rMS-RPBEl gives CoIn$_2$PbO$_6$ in #146 an electronic density of states near the Fermi level (within about 0.2 eV) of 0.274 states/eV per atom, a spin polarization near E$_F$ of -90.89 % and a highest spin magnetic moment among all atomic sites of 2.674 μB.